Calculated properties

Within r2SCAN, La8SSn5 in I-4 is found to have a plasma frequency of 1.41 eV, a rms Fermi velocity of 2.03 ×10⁵ m/s, a resistivity times mean free path of 53.5 ×10⁻¹⁶ Ω m², a lowest plasma frequency of 1.19 eV, a highest plasma frequency of 1.51 eV and a resistivity times mean free path along best axis of 47.7 ×10⁻¹⁶ Ω m².

Mg2Zn9Zr in R-3m was studied in r2SCAN, where its field gradient Vzz (Mg) equals -0.17 ×10²¹ V/m², its field gradient's asymmetry (Mg) equals 0.00, its quadrupole coupling size (Mg) equals 0.804 MHz, its highest NQR line (Mg) equals 0.241 MHz, its field gradient Vzz (Zr) equals 3.18 ×10²¹ V/m² and its field gradient's asymmetry (Zr) equals 0.00.

Within r2SCAN, Cs2BaNpF8 in I-4m2 is found to have a volume of 20.3 Å³/atom.

FrAlSe2 in C2/c was studied in r2SCAN+rVV10, where its volume equals 34.5 Å³/atom.